At the rev-vdW-DF2 level, Ga2SeS (P-6m2) (-3.6% biaxial strain in the (0001) plane, other dimensions held) (remark: doubtful) shows a conduction-band effective mass of 0.39 m0. According to DFT-r2SCAN, tetragonal InScYN3 (I4mm, #107) (-2% biaxial strain in the (100) plane) (remark: doubtful) has a conduction-band effective mass of 0.33 m0. At the DFT (LDA) level, monoclinic SnSi11 (Cm, #8) (-2.25% uniaxial strain along [001]) (remark: doubtful) shows a conduction-band effective mass of 0.26 m0. According to rVV10, SnGeS2 (Pmn21) has a conduction-band effective mass of 0.35 m0.